Computed values

- amorphous phase of In-Ga-Zn-O with 3:1:2 cation stoichiometry, O atom (neighbours Zn at 1.95 Å (which has 4 O), Zn at 2.15 Å (4 O), In at 2.15 Å (5 O), In at 2.26 Å (5 O); 2.6 Å from the defect) at an O vacancy holding one H (charge +1; as H on metal; the missing O was bonded to 1 In and 3 Zn; nearest metals Zn at 2.0 Å, In at 2.1 Å, Zn at 2.4 Å, Zn at 2.5 Å and Zn at 3.4 Å): r2SCAN ΔSCF (remark: not checked against measurements; a learned potential made the glass; without the cell's charged background, about 0.2 eV higher per unit of positive charge) O 1s BE shift vs. mean O BE of the defect-free film -0.06 eV
- low-density amorphous structure of InGaZnO₄ at 5.53 grams per cubic centimetre, O atom (neighbours Zn at 1.88 Å (which has 3 O), Ga at 1.89 Å (4 O), Zn at 2.07 Å (4 O), Zn at 2.09 Å (4 O); 2.21 Å from the defect) at an O vacancy (charge +2; the missing O was bonded to 2 Ga and 3 Zn; nearest metals Zn at 2.1 Å, Ga at 2.2 Å, Zn at 2.4 Å, Zn at 2.4 Å and Ga at 2.8 Å): LAK ΔSCF on r2SCAN geometries (remark: not checked against measurements; a learned potential made the glass; includes a lasting rearrangement of the glass; without the cell's charged background, about 0.2 eV higher per unit of positive charge) O 1s BE shift vs. mean O BE of the defect-free film 1.09 eV
- low-cristobalite SiO₂ (101) facet terminated by single silanols at 4.9/nm², O atom (in C3H9O3Si; bonded to 2 O) of the adsorbed product of the step O-SiMe3* + O3 → O-SiMe2(CH2-OOOH)* (earlier: SiMe3(NMe2) binds at O-H and loses NMe2 as HNMe2), coverage 0.61 × 10¹⁴ cm⁻²: HSE06 ΔSCF on r2SCAN+rVV10 geometries (remark: not checked against measurements; the product may have lower forms; less sure, as electrons probably drifted into a level that the hole pulls down) core-level O 1s binding-energy shift (relative to O bonded to 2 O in gaseous O3) -6.83 eV
- amorphous phase of In-Ga-Zn-O with 10:1:1 cation stoichiometry, O atom (neighbours In at 2.11 Å (which has 5 O), In at 2.25 Å (6 O), In at 2.25 Å (5 O), In at 2.30 Å (5 O)), undefected host, quenched structure no. 4: LAK ΔSCF on r2SCAN geometries (remark: not checked against measurements; a learned potential made the glass) O 1s BE shift vs. mean O BE of the defect-free film 0.32 eV
- alpha-Al₂O₃, Niᵢ, charge 0, atom: O with 1 Ni at 1.84 Å and 3 Al at 1.84 to 1.91 Å, 1.8 Å from the defect: HSE06 ΔSCF on r2SCAN geometries (remark: such values missed their lab check) binding-energy shift of the O 1s photoemission peak from its position in the defect-free material -0.37 eV
- HfO2/SiO2 on Si(001), O atom (bonded to 2 Si at 1.64 Å with an angle of 134°; 3.1 Å from the defect's centre; 0.8 Å into the amorphous SiO2 from the Si/SiO2 interface at the channel's upper face) at interstitial H (charge -1; 2.2 Å into the amorphous SiO2 from the Si/SiO2 interface at the channel's upper face) in a stack: HSE06 ΔSCF (remark: atoms' shifts narrowly missed their lab check; one small model of the interface; includes a wider rearrangement of the stack) O 1s XPS peak shift on the binding-energy scale, measured from the mean position inside the defect-free amorphous SiO₂ covering the top of the channel -0.58 eV
- amorphous HfO₂ film on amorphous Al₂O₃, O atom (bonded to 4 Hf at 2.09 to 2.62 Å; 1.1 Å into the amorphous HfO2 from the interface) in a stack: PBEsol ΔSCF on HSE06 geometries (remark: atoms' shifts narrowly missed their lab check; one small model of the interface) O 1s XPS peak shift towards higher binding energy from the average position inside the amorphous HfO₂ 0.63 eV, O 1s BE shift due to initial-state effects, relative to the average BE inside the a-HfO₂ layer 0.54 eV, O 1s final-state shift vs. the mean BE inside the a-HfO₂ layer 0.09 eV
- amorphous In-Ga oxide (In:Ga = 1:1), O atom (of a hydroxyl; neighbours In at 2.17 Å (which has 5 O), In at 2.34 Å (6 O), In at 2.59 Å (7 O); H at 0.980 Å; 0.98 Å from the defect) at interstitial H (charge +1; as a hydroxyl; nearest metals In at 2.7 Å, In at 2.7 Å, In at 2.9 Å, Ga at 2.9 Å and In at 3.0 Å): LAK ΔSCF on r2SCAN geometries (remark: a learned potential made the glass; without the cell's charged background, about 0.2 eV higher per unit of positive charge) O 1s BE shift vs. mean O BE of the defect-free film 1.30 eV
- layer of (001)-oriented m-HfO₂ with an amorphous SiO₂ underlayer, O atom (bonded to 1 Si at 1.65 Å and 2 Hf at 2.11 to 2.27 Å; 2.4 Å from the defect's centre; 0.1 Å into the amorphous SiO2 from the interface) at an O vacancy (charge 0; 0.5 Å into the monoclinic HfO2 from the interface) in a stack: HSE06 ΔSCF (remark: atoms' shifts narrowly missed their lab check; one small model of the interface) defect-induced shift in the O 1s binding energy of the same atom 0.03 eV
- bare, unpassivated (110) RuAl, O atom (in CO; bonded to C; one of 2 alike) of reacted dicobalt hexacarbonyl tert-butylacetylene (split into C10H9Co2O4 (on Al and Ru), 2 × CO (on Ru) and H (on Ru)), coverage 1.00 × 10¹⁴ cm⁻²: PBEsol ΔSCF on r2SCAN+rVV10 geometries (remark: not checked against measurements; other products may be lower) core-level O 1s binding-energy shift (relative to O bonded to C in gaseous CCTBA, after adding the adsorbate-free surface's work function) -3.00 eV
- Al₂O₃ on indium-terminated (001) InAs, O atom (bonded to 2 Al at 1.69 to 1.74 Å with an angle of 143°; 1.6 Å into the amorphous Al2O3 from the interface) in a stack: PBEsol ΔSCF on HSE06 geometries (remark: atoms' shifts narrowly missed their lab check; one small model of the interface) O 1s XPS peak shift towards higher binding energy from the average position inside the amorphous Al₂O₃ -1.44 eV, O 1s BE shift due to initial-state effects, relative to the average BE inside the a-Al₂O₃ layer -1.07 eV, O 1s final-state shift vs. the mean BE inside the a-Al₂O₃ layer -0.37 eV
- bare Si(100), with buckled dimers (p(2×2)), O atom (bonded to H and O, and to Si of the surface) of intact adsorbed H2O2, coverage 0.85 per nm²: HSE06 ΔSCF on r2SCAN+rVV10 geometries (remark: not checked against measurements; at best metastable, as a reacted form is lower; less sure, as electrons probably drifted into a level that the hole pulls down) BE(O 1s) − BE(O 1s of O bonded to H and O in gaseous H₂O₂) -0.98 eV